Simulation summary

* LaRhSi (space group P213): DFT (PBEsol) Allen–Dynes logarithmic average frequency 10.7 meV, λ⟨ω²⟩ 100 meV²
* LiAl2 (space group P63/mmc): r2SCAN meta-GGA Allen–Dynes logarithmic average frequency 21.3 meV, λL (clean limit, r2SCAN) 45 nm, ξ0 (clean limit, r2SCAN) 918 nm, twice the first moment of the Eliashberg function α²F(ω) in r2SCAN 303 meV²
* Li5Si3 (space group R-3m), spin-orbit: if heavy: r2SCAN meta-GGA Allen–Dynes logarithmic average frequency 12.8 meV, clean-limit London penetration depth (r2SCAN, with any spin-orbit correction) 109 nm, ξ_clean (r²SCAN, incl. spin-orbit coupling correction, if any) 320 nm, relative width of the superconducting gap distribution on the Fermi surface in r2SCAN, with any spin-orbit coupling correction 96 %, electron–phonon coupling constant times mean square phonon energy (r2SCAN, including any spin–orbit correction) 306 meV²
* LiCu2Si (space group Fm-3m): DFT (PBEsol) Allen–Dynes logarithmic average frequency 19.4 meV, λ⟨ω²⟩ 188 meV²
* Ca2YTe3 (space group P4/nmm): DFT (PBEsol) Allen–Dynes logarithmic average frequency 8.8 meV, clean-limit London penetration depth 90 nm, clean-limit coherence length 1540 nm, spread of SC gap Δ(k) over the FS 180 %, λ⟨ω²⟩ 52 meV²
* Sc4GeS3 (space group P4/mmm), spin-orbit: if heavy: r2SCAN meta-GGA Allen–Dynes logarithmic average frequency 19.1 meV, clean-limit London penetration depth (r2SCAN, with any spin-orbit correction) 56 nm, ξ_clean (r²SCAN, incl. spin-orbit coupling correction, if any) 253 nm, relative width of the superconducting gap distribution on the Fermi surface in r2SCAN, with any spin-orbit coupling correction 161 %, electron–phonon coupling constant times mean square phonon energy (r2SCAN, including any spin–orbit correction) 263 meV²
* AuSbTe (space group P3m1): DFT (PBEsol) Allen–Dynes logarithmic average frequency 8.6 meV, clean-limit London penetration depth 40 nm, clean-limit coherence length 384 nm, spread of SC gap Δ(k) over the FS 52 %, λ⟨ω²⟩ 65 meV²
* Co3Be4B2 (space group P-62m), spin-orbit: if heavy: r2SCAN meta-GGA Allen–Dynes logarithmic average frequency 30.7 meV, electron–phonon coupling constant times mean square phonon energy (r2SCAN, including any spin–orbit correction) 513 meV²
* KLiC12 (space group P6/mmm), spin-orbit: if heavy: r2SCAN meta-GGA Allen–Dynes logarithmic average frequency 53.1 meV, clean-limit London penetration depth (r2SCAN, with any spin-orbit correction) 47 nm, ξ_clean (r²SCAN, incl. spin-orbit coupling correction, if any) 115 nm, relative width of the superconducting gap distribution on the Fermi surface in r2SCAN, with any spin-orbit coupling correction 58 %, electron–phonon coupling constant times mean square phonon energy (r2SCAN, including any spin–orbit correction) 6198 meV²
* InSnBi (space group R3m): DFT (PBEsol) Allen–Dynes logarithmic average frequency 5.3 meV, clean-limit London penetration depth 36 nm, clean-limit coherence length 111 nm, spread of SC gap Δ(k) over the FS 43 %, λ⟨ω²⟩ 67 meV²
* Ti2TaS6 (space group P-31m): r2SCAN meta-GGA Allen–Dynes logarithmic average frequency 14.4 meV, λL (clean limit, r2SCAN) 87 nm, ξ0 (clean limit, r2SCAN) 479 nm, twice the first moment of the Eliashberg function α²F(ω) in r2SCAN 236 meV²
* Sc2Mg2O (space group Fd-3m): DFT (PBEsol) Allen–Dynes logarithmic average frequency 19.6 meV, λ⟨ω²⟩ 105 meV²